First-principles data

At the RPBE level, hafnium germanate(001) surface [I41/a, #88] shows an adsorption energy of H by RPBE of 0.49 eV. According to RPBE, GaAlBi2 [I-42d] (remark: relaxed again to a volume 9% larger than its try's) has an adsorption energy of H by RPBE of 0.49 eV. According to RPBE, TiTa6W5 [Immm] has an adsorption energy of H by RPBE of -0.91 eV, an adsorption energy of N by RPBE of -2.55 eV and an adsorption energy of H less that of N by RPBE of 1.642 eV. At the RPBE level, RuMgB(10-11) surface [P6222, #180] (slab: large) shows an adsorption energy of H by RPBE of -0.736 eV, an adsorption energy of CO by RPBE of -1.80 eV and an adsorption energy of H less that of CO by RPBE of 1.07 eV. At the RPBE level, Cr3Nb3N(111) surface [Fd-3m, #227] shows an adsorption energy of H by RPBE of -0.891 eV. At the RPBE level, GaNbGe(010) surface [Cmcm, #63] shows an adsorption energy of H by RPBE of 0.08 eV. According to RPBE, Nb2Ti3C4(31-2) surface [C2/m, #12] (slab: large) has an adsorption energy of H by RPBE of -0.85 eV, an adsorption energy of Cl by RPBE of -2.07 eV and an adsorption energy of H less that of Cl by RPBE of 1.22 eV. According to RPBE, the (10-10) surface of Dy2Mn12P7 [P-6] has an adsorption energy of H by RPBE of -0.96 eV. According to RPBE, the (110) surface of In2GeTe [I-42d] (remark: relaxed again to a volume 10% larger than its try's) has an adsorption energy of H by RPBE of 0.33 eV. According to RPBE, the (112) surface of Fe3Co4Ge [P4/mmm] has an adsorption energy of H by RPBE of -0.55 eV, an adsorption energy of CH3 by RPBE of 0.63 eV and an adsorption energy of H less that of CH3 by RPBE of -1.18 eV. According to RPBE, Ag3BiSe4 [C2/m] (remark: relaxed again to a volume 9% larger than its try's) has an adsorption energy of H by RPBE of -0.062 eV, an adsorption energy of CO by RPBE of 0.02 eV and an adsorption energy of H less that of CO by RPBE of -0.08 eV. At the RPBE level, Ru5Zr3Si2(110) surface [P4/mbm, #127] (slab: large) shows an adsorption energy of H by RPBE of -0.836 eV. At the RPBE level, BiTl7 [I4/mmm, #139] (remark: relaxed again to a c axis 11% longer than its try's) shows an adsorption energy of H by RPBE of 0.66 eV. At the RPBE level, Mn2ErGe2(103) surface [I4/mmm, #139] shows an adsorption energy of H by RPBE of -0.03 eV, an adsorption energy of CO by RPBE of -1.18 eV and an adsorption energy of H less that of CO by RPBE of 1.15 eV. At the RPBE level, NbHfN(001) surface [P4/nmm, #129] (slab: large) shows an adsorption energy of H by RPBE of -0.585 eV. According to RPBE, the (10-11) surface of Ba3Co10O17 [R-3m] (slab: large) has an adsorption energy of H by RPBE of -1.20 eV. According to RPBE, the (110) surface of TmPaTc2 [Fm-3m] has an adsorption energy of H by RPBE of -0.81 eV, an adsorption energy of S by RPBE of -2.92 eV and an adsorption energy of H less that of S by RPBE of 2.12 eV. At the RPBE level, Ga4Nb2Y(101) surface [I4/mmm, #139] shows an adsorption energy of H by RPBE of -0.34 eV, an adsorption energy of N by RPBE of -0.66 eV and an adsorption energy of H less that of N by RPBE of 0.32 eV. At the RPBE level, Ni4ScAs2(221) surface [P42/mnm, #136] shows an adsorption energy of H by RPBE of -0.54 eV, an adsorption energy of N by RPBE of 0.09 eV and an adsorption energy of H less that of N by RPBE of -0.63 eV. At the RPBE level, Ga2Li3(0001) surface [R-3m, #166] shows an adsorption energy of H by RPBE of -0.66 eV. According to RPBE, Cr3Ta2Si(10-10) surface [P63/mmc, #194] (slab: large) has an adsorption energy of H by RPBE of -0.97 eV, an adsorption energy of N by RPBE of -2.44 eV and an adsorption energy of H less that of N by RPBE of 1.466 eV. At the RPBE level, γ-trititanium pentoxide(10-1) surface (slab: large) shows an adsorption energy of H by RPBE of -0.69 eV. According to RPBE, VScGe(001) surface [I4/mmm, #139] has an adsorption energy of H by RPBE of -0.01 eV. At the RPBE level, the (0001) surface of Sr2ZnAl [R3m] shows an adsorption energy of H by RPBE of -0.42 eV, an adsorption energy of NH2 by RPBE of -0.74 eV and an adsorption energy of H less that of NH2 by RPBE of 0.32 eV.